Simulation summary

An ordered monolayer of the carboxylic acid C7H5F9O2 (R-COOH → RCOO* + H*, R = 1H,1H,2H,2H-perfluorohexyl, H* on a surface anion) on pristine AlN(10-10) was studied in r²SCAN+rVV10 on rev-vdW-DF2 geometries (remark: not checked against measurements; a small difference, which magnifies errors), where its reaction energy ΔE_r per molecule inserted into the monolayer (from 2.16 to 2.59 molecules/nm², negative if downhill) equals -4.8 eV and its reaction energy ΔE_r per molecule inserted into the monolayer (from 2.59 to 3.24 molecules/nm², negative if downhill) equals -5.7 eV.

Within rev-vdW-DF2, an ordered monolayer of the thiol C6H6S (R-SH → RS* + H*, R = phenyl, H* on a surface anion) on bare tetragonal SrTiO3(001), SrO-ended (remark: not checked against measurements; a small difference, which magnifies errors; at one density or more, protons moved, so the layer isn't quite the equation's product) is found to have a reaction energy ΔE_r per molecule inserted into the monolayer (from 3.30 to 4.95 molecules/nm², negative if downhill) of -1.0 eV.

An ordered monolayer of the phosphonic acid C7H9O3P (R-PO(OH)2 → RPO3H* + ½ H2, R = benzyl) on pristine Co(0001) was studied in rev-vdW-DF2 (remark: not checked against measurements; a small difference, which magnifies errors), where its reaction energy ΔE_r per molecule inserted into the monolayer (from 3.17 to 3.81 molecules/nm², negative if downhill) equals -2.3 eV and its reaction energy ΔE_r per molecule inserted into the monolayer (from 3.81 to 4.76 molecules/nm², negative if downhill) equals -2.3 eV.

Within BEEF-vdW on rev-vdW-DF2 geometries, an ordered monolayer of the aminosilane C15H35NSi (O-H* + R-SiMe2(NMe2) → O-SiMe2R* + HNMe2, R = undecyl) on 4H-SiC(0001), with one OH on each top Si atom (remark: not checked against measurements; on the hexagonally stacked one of this polytype's two terraces; a small difference, which magnifies errors; at one density or more, the reference surface relaxed to a lower form) is found to have a reaction energy ΔE_r per molecule inserted into the monolayer (from 2.44 to 3.05 molecules/nm², negative if downhill) of -0.8 eV.

Within rev-vdW-DF2, an ordered monolayer of the alkyne C8H6 (R-C≡CH → RCC* + ½ H2, R = phenyl) on pristine NiAl(110) (remark: not checked against measurements; a small difference, which magnifies errors) is found to have a reaction energy ΔE_r per molecule inserted into the monolayer (from 3.46 to 4.33 molecules/nm², negative if downhill) of -1.4 eV.

Within r²SCAN+rVV10 on rev-vdW-DF2 geometries, an ordered monolayer of the phosphonic acid C18H39O3P (R-PO(OH)2 → RPO3H* + ½ H2, R = octadecyl) on pristine Rh(111) (remark: not checked against measurements; a small difference, which magnifies errors) is found to have a reaction energy ΔE_r per molecule inserted into the monolayer (from 3.22 to 4.02 molecules/nm², negative if downhill) of -3.9 eV and a reaction energy ΔE_r per molecule inserted into the monolayer (from 4.02 to 4.60 molecules/nm², negative if downhill) of -2.9 eV.

Within r²SCAN+rVV10 on rev-vdW-DF2 geometries, an ordered monolayer of the thiol C7H8S (R-SH → RS* + ½ H2, R = benzyl) on pristine RuAl(110) (remark: not checked against measurements; r2SCAN+rVV10's magnetism here may be an artefact; a small difference, which magnifies errors; at one density or more, a ring has leant over, and binds through its carbons) is found to have a reaction energy ΔE_r per molecule inserted into the monolayer (from 3.19 to 3.99 molecules/nm², negative if downhill) of -1.6 eV.

Within r²SCAN+rVV10 on rev-vdW-DF2 geometries, an ordered monolayer of the phosphonic acid C11H23O3P (R-PO(OH)2 → RPO3H* + ½ H2, R = undec-10-enyl) on pristine Pt(111) (remark: not checked against measurements; a small difference, which magnifies errors; at one density or more, includes a rearrangement of the surface) is found to have a reaction energy ΔE_r per molecule inserted into the monolayer (from 4.28 to 5.00 molecules/nm², negative if downhill) of -2.1 eV.

Within BEEF-vdW on rev-vdW-DF2 geometries, an ordered monolayer of the phosphonic acid C18H39O3P (R-PO(OH)2 → RPO3H* + H*, R = octadecyl, H* on a surface anion) on clean (001) surface of monoclinic ZrO₂ (remark: not checked against measurements; the surface may rebuild to a lower form; a small difference, which magnifies errors; at one density or more, includes a rearrangement of the surface; at one density or more, protons moved, so the layer isn't quite the equation's product) is found to have a reaction energy ΔE_r per molecule inserted into the monolayer (from 2.48 to 3.73 molecules/nm², negative if downhill) of -3.7 eV.

Within rev-vdW-DF2, an ordered monolayer of the phosphonic acid C6H2F5O3P (R-PO(OH)2 → RPO3H* + ½ H2, R = pentafluorophenyl) on pristine Ir(111) (remark: not checked against measurements; a thicker slab probably binds a little more strongly; a small difference, which magnifies errors) is found to have a reaction energy ΔE_r per molecule inserted into the monolayer (from 2.62 to 3.14 molecules/nm², negative if downhill) of -2.1 eV and a reaction energy ΔE_r per molecule inserted into the monolayer (from 3.14 to 3.93 molecules/nm², negative if downhill) of -2.0 eV.

An ordered monolayer of the carboxylic acid C13H10O2 (R-COOH → RCOO* + ½ H2, R = biphenyl-4-yl) on pristine Al(111) was studied in rev-vdW-DF2 (remark: not checked against measurements; a thicker slab binds a little more weakly; a small difference, which magnifies errors), where its reaction energy ΔE_r per molecule inserted into the monolayer (from 3.63 to 4.15 molecules/nm², negative if downhill) equals -2.8 eV and its reaction energy ΔE_r per molecule inserted into the monolayer (from 4.15 to 4.84 molecules/nm², negative if downhill) equals -2.7 eV.

Within BEEF-vdW on rev-vdW-DF2 geometries, an ordered monolayer of the amine C6H7N (R-NH2 → RNH2*, R = phenyl) on unpassivated (0001) face of hexagonal La₂O₃ (remark: not checked against measurements; a small difference, which magnifies errors) is found to have a reaction energy ΔE_r per molecule inserted into the monolayer (from 2.99 to 3.74 molecules/nm², negative if downhill) of -0.6 eV and a reaction energy ΔE_r per molecule inserted into the monolayer (from 3.74 to 4.99 molecules/nm², negative if downhill) of 0.4 eV.

An ordered monolayer of the alcohol C10H5F17O (R-OH → RO* + H*, R = 1H,1H,2H,2H-perfluorodecyl, H* on a surface anion) on adsorbate-free rutile-type GeO₂(110) was studied in optB88-vdW on rev-vdW-DF2 geometries (remark: not checked against measurements; sensitive to the slab's thickness; a small difference, which magnifies errors), where its reaction energy ΔE_r per molecule inserted into the monolayer (from 2.24 to 2.80 molecules/nm², negative if downhill) equals -3.0 eV.

An ordered monolayer of the phosphonic acid C18H39O3P (R-PO(OH)2 → RPO3H* + ½ H2, R = octadecyl) on pristine Nb(110) was studied in optB88-vdW on rev-vdW-DF2 geometries (remark: not checked against measurements; a small difference, which magnifies errors), where its reaction energy ΔE_r per molecule inserted into the monolayer (from 3.72 to 4.34 molecules/nm², negative if downhill) equals -4.5 eV and its reaction energy ΔE_r per molecule inserted into the monolayer (from 4.34 to 5.21 molecules/nm², negative if downhill) equals -5.4 eV.

An ordered monolayer of the carboxylic acid C12H25NO2 (R-COOH → RCOO* + H*, R = 11-aminoundecyl, H* on a surface anion) on bare rutile SnO2(110) was studied in BEEF-vdW on rev-vdW-DF2 geometries (remark: not checked against measurements; sensitive to the slab's thickness; a small difference, which magnifies errors; at one density or more, not every molecule is bonded to the surface; at one density or more, protons moved, so the layer isn't quite the equation's product), where its reaction energy ΔE_r per molecule inserted into the monolayer (from 3.11 to 4.66 molecules/nm², negative if downhill) equals -1.1 eV.

Within optB88-vdW on rev-vdW-DF2 geometries, an ordered monolayer of the amine C8H19N (R-NH2 → RNH2*, R = octyl) on pristine Ni(111) (remark: not checked against measurements; a small difference, which magnifies errors) is found to have a reaction energy ΔE_r per molecule inserted into the monolayer (from 3.85 to 4.81 molecules/nm², negative if downhill) of -1.6 eV.

An ordered monolayer of the aminosilane C11H19NSi (O-H* + R-SiMe2(NMe2) → O-SiMe2R* + HNMe2, R = benzyl) on α-SiO₂(0001) (quartz) bearing 9.7 geminal Si-OH groups per nm² was studied in rev-vdW-DF2 (remark: not checked against measurements; a small difference, which magnifies errors), where its reaction energy ΔE_r per molecule inserted into the monolayer (from 1.95 to 2.44 molecules/nm², negative if downhill) equals -1.0 eV and its reaction energy ΔE_r per molecule inserted into the monolayer (from 2.44 to 3.25 molecules/nm², negative if downhill) equals 1.0 eV.

An ordered monolayer of the carboxylic acid C7H6O2 (R-COOH → RCOO* + H*, R = phenyl, H* on a surface anion) on bare RuO2(110) was studied in rev-vdW-DF2 (remark: not checked against measurements; r2SCAN+rVV10's magnetism here may be an artefact; a small difference, which magnifies errors; at one density or more, without spin, though the layer may be magnetic), where its reaction energy ΔE_r per molecule inserted into the monolayer (from 2.55 to 3.40 molecules/nm², negative if downhill) equals -1.6 eV.

An ordered monolayer of the carboxylic acid C9H18O2 (R-COOH → RCOO* + H*, R = octyl, H* on a surface anion) on alpha-phase Al₂O₃ with a clean exposed (1-102) plane was studied in r²SCAN+rVV10 on rev-vdW-DF2 geometries (remark: not checked against measurements; a small difference, which magnifies errors), where its reaction energy ΔE_r per molecule inserted into the monolayer (from 2.74 to 4.11 molecules/nm², negative if downhill) equals -4.1 eV.

An ordered monolayer of the phosphonic acid C6H2F5O3P (R-PO(OH)2 → RPO3H* + H*, R = pentafluorophenyl, H* on a surface anion) on bare monoclinic HfO2(001) was studied in r²SCAN+rVV10 on rev-vdW-DF2 geometries (remark: not checked against measurements; the surface may rebuild to a lower form; a small difference, which magnifies errors; at one density or more, protons moved, so the layer isn't quite the equation's product; at one density or more, includes a rearrangement of the surface), where its reaction energy ΔE_r per molecule inserted into the monolayer (from 2.53 to 3.79 molecules/nm², negative if downhill) equals -3.1 eV.

Within rev-vdW-DF2, an ordered monolayer of the phosphonic acid C11H25O4P (R-PO(OH)2 → RPO3H* + H*, R = 11-hydroxyundecyl, H* on a surface anion) on bare wurtzite ZnO(10-10) (remark: not checked against measurements; a small difference, which magnifies errors; at one density or more, protons moved, so the layer isn't quite the equation's product) is found to have a reaction energy ΔE_r per molecule inserted into the monolayer (from 2.39 to 2.98 molecules/nm², negative if downhill) of -4.0 eV.

Within r²SCAN+rVV10 on rev-vdW-DF2 geometries, an ordered monolayer of the alkyne C10H18 (R-C≡CH → RCC* + ½ H2, R = octyl) on pristine Ag(111) (remark: not checked against measurements; a small difference, which magnifies errors) is found to have a reaction energy ΔE_r per molecule inserted into the monolayer (from 3.97 to 4.63 molecules/nm², negative if downhill) of -1.0 eV and a reaction energy ΔE_r per molecule inserted into the monolayer (from 4.63 to 5.56 molecules/nm², negative if downhill) of -0.7 eV.

An ordered monolayer of the alkyne C12H5F17 (R-C≡CH → RCC* + ½ H2, R = 1H,1H,2H,2H-perfluorodecyl) on pristine Ta(110) was studied in rev-vdW-DF2 (remark: not checked against measurements; a small difference, which magnifies errors), where its reaction energy ΔE_r per molecule inserted into the monolayer (from 2.61 to 3.26 molecules/nm², negative if downhill) equals -4.9 eV and its reaction energy ΔE_r per molecule inserted into the monolayer (from 3.26 to 3.72 molecules/nm², negative if downhill) equals -4.1 eV.

An ordered monolayer of the aminosilane C12H29NSi (O-H* + R-SiMe2(NMe2) → O-SiMe2R* + HNMe2, R = octyl) on Si(111), with one OH on each top Si atom was studied in optB88-vdW on rev-vdW-DF2 geometries (remark: not checked against measurements; a small difference, which magnifies errors; at one density or more, includes a rearrangement of the surface), where its reaction energy ΔE_r per molecule inserted into the monolayer (from 2.61 to 3.13 molecules/nm², negative if downhill) equals 0.7 eV.